First-principles data

DFT-r2SCAN gives La2Ir5Ge3 [Ibam, no. 72] an interband ε2 (0.5 eV) of 75, an interband ε2 (0.75 eV) of 51, an interband ε2 (1 eV) of 39, an interband ε2 (1.25 eV) of 29, an interband ε2 (1.5 eV) of 24 and an interband ε2 (2 eV) of 19. DFT-r2SCAN predicts that Sr3Au3In8 [Immm, no. 71] has an interband ε2 (3 eV) of 11 and an interband ε2 (5 eV) of 4.0. DFT-r2SCAN gives MgInGa6 [P4/mmm, no. 123] an interband ε2 (3 eV) of 5.8 and an interband ε2 (5 eV) of 1.2. r2SCAN+rVV10 predicts that AuSe2Br [Cm, no. 8] has an interband ε2 (0.5 eV) of 2.4, an interband ε2 (0.75 eV) of 5.3, an interband ε2 (1 eV) of 12, an interband ε2 (1.25 eV) of 14, an interband ε2 (1.5 eV) of 19 and an interband ε2 (2 eV) of 17. DFT-r2SCAN predicts that LaPd3Pt2 [P6/mmm, no. 191] has an interband ε2 (3 eV) of 12 and an interband ε2 (5 eV) of 7.5. r2SCAN+rVV10 gives BaMo6Te3S3 [P-6, no. 174] an interband ε2 (0.5 eV) of 0.47, an interband ε2 (0.75 eV) of 0.07, an interband ε2 (1 eV) of 0.03, an interband ε2 (1.25 eV) of 1.4, an interband ε2 (1.5 eV) of 6.6 and an interband ε2 (2 eV) of 8.4. DFT-r2SCAN predicts that NpSi [Pnma, no. 62] has an interband ε2 (3 eV) of 14 and an interband ε2 (5 eV) of 9.8. r2SCAN+U gives Ac2MnScO6 [P4/mmm] an interband ε2 (0.5 eV) of 1.8, an interband ε2 (0.75 eV) of 2.0, an interband ε2 (1 eV) of 1.6, an interband ε2 (1.25 eV) of 1.1, an interband ε2 (1.5 eV) of 0.73 and an interband ε2 (2 eV) of 0.24. DFT-r2SCAN predicts that BaRu2Ge2 [I4/mmm] has an interband ε2 (0.5 eV) of 39, an interband ε2 (0.75 eV) of 24, an interband ε2 (1 eV) of 15, an interband ε2 (1.25 eV) of 11, an interband ε2 (1.5 eV) of 14 and an interband ε2 (2 eV) of 12. DFT-r2SCAN predicts that Sr2PdAl4Si3 [P-4m2, no. 115] has an interband ε2 (3 eV) of 16 and an interband ε2 (5 eV) of 7.8. DFT-r2SCAN gives fcc holmium an interband ε2 (0.5 eV) of 34, an interband ε2 (0.75 eV) of 30, an interband ε2 (1 eV) of 25, an interband ε2 (1.25 eV) of 25, an interband ε2 (1.5 eV) of 23 and an interband ε2 (2 eV) of 17. DFT-r2SCAN gives Hf5Ni2Ir [I4/mcm, no. 140] an interband ε2 (0.5 eV) of 81, an interband ε2 (0.75 eV) of 56, an interband ε2 (1 eV) of 45, an interband ε2 (1.25 eV) of 41, an interband ε2 (1.5 eV) of 29 and an interband ε2 (2 eV) of 21. DFT-r2SCAN gives Pt2Zn3Ge2 [P63/mmc, no. 194] an interband ε2 (3 eV) of 10 and an interband ε2 (5 eV) of 8.4. DFT-r2SCAN predicts that Mg5AgIn [P4/mmm, no. 123] has an interband ε2 (3 eV) of 5.1 and an interband ε2 (5 eV) of 1.0. DFT-r2SCAN predicts that Ca2MgZn3 [R-3m, no. 166] has an interband ε2 (0.5 eV) of 68, an interband ε2 (0.75 eV) of 39, an interband ε2 (1 eV) of 44, an interband ε2 (1.25 eV) of 21, an interband ε2 (1.5 eV) of 17 and an interband ε2 (2 eV) of 8.8. DFT-r2SCAN predicts that HoAu2Si2 [I4/mmm, no. 139] has an interband ε2 (0.5 eV) of 5.5, an interband ε2 (0.75 eV) of 27, an interband ε2 (1 eV) of 29, an interband ε2 (1.25 eV) of 27, an interband ε2 (1.5 eV) of 22 and an interband ε2 (2 eV) of 16. DFT-r2SCAN predicts that CaHfCu4Al2 [P-6m2, no. 187] has an interband ε2 (0.5 eV) of 34, an interband ε2 (0.75 eV) of 35, an interband ε2 (1 eV) of 27, an interband ε2 (1.25 eV) of 21, an interband ε2 (1.5 eV) of 19 and an interband ε2 (2 eV) of 17. DFT-r2SCAN gives Th2BeSiC [P21/m, no. 11] an interband ε2 (3 eV) of 12 and an interband ε2 (5 eV) of 7.3. DFT-r2SCAN predicts that Eu2SiN3 [Cmce, no. 64] has an interband ε2 (0.5 eV) of 8.2, an interband ε2 (0.75 eV) of 3.6, an interband ε2 (1 eV) of 0.84, an interband ε2 (1.25 eV) of 0.11, an interband ε2 (1.5 eV) of 0.93 and an interband ε2 (2 eV) of 3.0. DFT-r2SCAN predicts that Mg6ZnSn [Amm2, no. 38] has an interband ε2 (0.5 eV) of 136, an interband ε2 (0.75 eV) of 103, an interband ε2 (1 eV) of 78, an interband ε2 (1.25 eV) of 63, an interband ε2 (1.5 eV) of 41 and an interband ε2 (2 eV) of 18. DFT-r2SCAN predicts that ZrPdAs2 [P4/nmm, no. 129] has an interband ε2 (0.5 eV) of 62, an interband ε2 (0.75 eV) of 40, an interband ε2 (1 eV) of 40, an interband ε2 (1.25 eV) of 40, an interband ε2 (1.5 eV) of 35 and an interband ε2 (2 eV) of 20. DFT-r2SCAN predicts that Ca2Ni3CuSb4 [P-4m2, no. 115] has an interband ε2 (3 eV) of 11 and an interband ε2 (5 eV) of 7.5. r2SCAN+rVV10 predicts that NaGaPo2 [I4/mcm, no. 140] has an interband ε2 (3 eV) of 12 and an interband ε2 (5 eV) of 10. DFT-r2SCAN predicts that ScGa [P4/mmm] has an interband ε2 (3 eV) of 16 and an interband ε2 (5 eV) of 12. DFT-r2SCAN gives Sc3RuRh2Al3 [P-62m, no. 189] an interband ε2 (3 eV) of 16 and an interband ε2 (5 eV) of 8.8. DFT-r2SCAN gives Ti3VN [Pm-3m, no. 221] an interband ε2 (3 eV) of 17 and an interband ε2 (5 eV) of 5.4. r2SCAN+rVV10 gives Mg2In3Bi4 [C2/m] an interband ε2 (3 eV) of 14 and an interband ε2 (5 eV) of 3.8. DFT-r2SCAN gives Ca3AgSi3 [C2/m, no. 12] an interband ε2 (3 eV) of 14 and an interband ε2 (5 eV) of 6.5. DFT-r2SCAN gives Sc2Ir3Ge [R-3m, no. 166] an interband ε2 (3 eV) of 12 and an interband ε2 (5 eV) of 8.2. DFT-r2SCAN gives Sr2Cu4GaSi3 [P-4m2, no. 115] an interband ε2 (0.5 eV) of 45, an interband ε2 (0.75 eV) of 29, an interband ε2 (1 eV) of 18, an interband ε2 (1.25 eV) of 19, an interband ε2 (1.5 eV) of 16 and an interband ε2 (2 eV) of 9.3. DFT-r2SCAN predicts that LaRu2 [P63/mmc, no. 194] has an interband ε2 (0.5 eV) of 96, an interband ε2 (0.75 eV) of 85, an interband ε2 (1 eV) of 54, an interband ε2 (1.25 eV) of 43, an interband ε2 (1.5 eV) of 46 and an interband ε2 (2 eV) of 33. DFT-r2SCAN gives Cu5Te2Se2 [C2/m] an interband ε2 (3 eV) of 6.1 and an interband ε2 (5 eV) of 6.6.